DFT results

[PBE0-D3(BJ)//ωB97X-D3(BJ)] dissociative attachment process e + MnI(CO)3 → I⁻ + Mn(CO)3 in the gas phase (remark: not checked against measurements; the double hybrid and the other functionals disagree; a ground state's spin is unsure): thermodynamic threshold (T = 0 K) = -0.25 eV
[ωB97M-V//ωB97X-D3(BJ)] gas-phase dissociative ionization e⁻ + Hf(MeCp) → Hf⁺ + MeCp + 2 e⁻ (remark: not checked against measurements; spin-contaminated; an atom's spin-orbit lowering may be too small): thermodynamic threshold (T = 0 K) = 10.60 eV
[B2GP-PLYP-D3(BJ)//ωB97X-D3(BJ)] gas-phase dissociative electron attachment e⁻ + BMe(OiPr) → BMe + OiPr⁻ (remark: not checked against measurements): thermodynamic threshold (T = 0 K) = 3.09 eV
[CCSD(T)//ωB97X-D3(BJ)] gas-phase dissociative electron attachment e⁻ + AuMe(C2H4) → Au(C2H4) + CH3⁻ (remark: not checked against measurements): thermodynamic threshold (T = 0 K) = 3.24 eV
[CCSD(T)//ωB97X-D3(BJ)] the gas-phase dissociative electron attachment e⁻ + PF4 → PF3 + F⁻ (remark: not checked against measurements): thermodynamic threshold (T = 0 K) = -1.02 eV
[B2GP-PLYP-D3(BJ)//ωB97X-D3(BJ)] gas-phase dissociative ionization e⁻ + MoCl5(SMe) → MoCl5⁺ + SMe + 2 e⁻ (remark: not checked against measurements): thermodynamic threshold (T = 0 K) = 9.71 eV
[ωB97M-V//ωB97X-D3(BJ)] dissociative electron capture by gaseous Se(SiH3)Cl to give Se(SiH3)⁻ and atomic chlorine (remark: not checked against measurements): thermodynamic threshold (T = 0 K) = -0.06 eV
[ωB97M-V//ωB97X-D3(BJ)] dissociative electron capture by gaseous ZrCl(OH)2 to give Zr(OH)2⁻ and atomic chlorine (remark: not checked against measurements): thermodynamic threshold (T = 0 K) = 4.86 eV
[B2GP-PLYP-D3(BJ)//ωB97X-D3(BJ)] dissociative electron capture by gaseous TiF2Cl to give TiFCl⁻ and atomic fluorine (remark: not checked against measurements; a ground state's spin is unsure; spin-contaminated): thermodynamic threshold (T = 0 K) = 5.14 eV
[r2SCAN-D4//ωB97X-D3(BJ)] gas-phase DEA channel SnF(NH2)3 + e⁻ → SnF(NH2)2⁻ + NH2 (remark: not checked against measurements): thermodynamic threshold (T = 0 K) = 0.39 eV
[PBE0-D3(BJ)//ωB97X-D3(BJ)] gas-phase reaction e + OsO2F2 → OsO2F + F⁺ + 2e (remark: not checked against measurements): thermodynamic threshold (T = 0 K) = 20.78 eV
[B2GP-PLYP-D3(BJ)//ωB97X-D3(BJ)] gas-phase dissociative electron attachment e⁻ + tBuNH2 → CH3C(CH2)(CH3)NH2⁻ + H, parent molecule: tert-butylamine (remark: not checked against measurements): thermodynamic threshold (T = 0 K) = 4.04 eV
[CCSD(T)//ωB97X-D3(BJ)] gas-phase dissociative ionization e⁻ + SiH(NEt2) → Si(NEt2)⁺ + H + 2 e⁻ (remark: not checked against measurements): thermodynamic threshold (T = 0 K) = 9.34 eV
[ωB97M-V//ωB97X-D3(BJ)] the gas-phase ion-pair formation e⁻ + Si2H5(NiPr2) → SiH3SiH2NCH(CH3)2⁺ (rearranged) + iPr⁻ + e⁻, parent molecule: (diisopropylamino)disilane (remark: not checked against measurements): thermodynamic threshold (T = 0 K) = 8.29 eV
[r2SCAN-D4//ωB97X-D3(BJ)] gas-phase ion-pair formation e⁻ + ZnMe(NEt2) → ZnMe⁻ + NEt2⁺ (rearranged) + e⁻ (remark: not checked against measurements): thermodynamic threshold (T = 0 K) = 7.41 eV
[PBE0-D3(BJ)//ωB97X-D3(BJ)] the gas-phase ion-pair formation e⁻ + TiCl4(OH2) → TiCl3(OH2)⁺ + Cl⁻ + e⁻ (remark: not checked against measurements): thermodynamic threshold (T = 0 K) = 7.28 eV